At the r2SCAN level, ordered SrNi2Mg2.5Zn0.5 (Cmmm) shows a density of 4.170 g/cm³, an average distance from each atom to its closest neighbor of 2.677 angstrom, a unit-cell parameter a of 5.898 angstrom, a lattice parameter b of 10.06 angstrom, a unit-cell parameter c of 8.011 angstrom and a mean interatomic distance between zinc and its 8 nearest neighbouring atoms of 2.678 angstrom.

At the r2SCAN level, ZnPb3Se4 (Pm-3m) shows a density of 7.654 g/cm³, an average distance from each atom to its closest neighbor of 3.007 angstrom, a unit-cell parameter a of 6.015 angstrom, a mean interatomic distance between lead and its 6 nearest neighbouring atoms of 3.007 angstrom and a mean interatomic distance between zinc and its 6 nearest neighbouring atoms of 3.007 angstrom.

According to PBEsol, ZnHgGe2P2As2 (P1) has a density of 5.789 g/cm³, an average distance from each atom to its closest neighbor of 2.391 angstrom, a unit-cell parameter a of 5.681 angstrom, a lattice parameter b of 5.684 angstrom, a unit-cell parameter c of 6.809 angstrom and a mean interatomic distance between zinc and its 4 nearest neighbouring atoms of 2.413 angstrom.

At the r2SCAN level, VInO3 (R3c) shows a density of 6.261 g/cm³, an average distance from each atom to its closest neighbor of 2.019 angstrom, a unit-cell parameter a of 5.300 angstrom, a unit-cell parameter c of 13.98 angstrom, a mean interatomic distance between indium and its 6 nearest neighbouring atoms of 2.204 angstrom and a mean interatomic distance between vanadium and its 6 nearest neighbouring atoms of 2.039 angstrom.